According to DFT-PBEsol, gold replacing silver (Au(Ag)) (next to 2 Ag, 5 Al and 5 Cu) in monoclinic AgCu2Al (Pm, No. 6) (dopant: Au, 12.5%) has a density of states within about 0.4 eV of the Fermi level of 0.281 states/eV per atom.

At the SOGGA level, oxygen replacing fluorine (O(F)) in trigonal RbScHgF6 (P312, No. 149) (dopant: O, 16.7%) shows a net spin moment of the cell of 1 μB and a largest spin moment on one atom of 0.714 μB.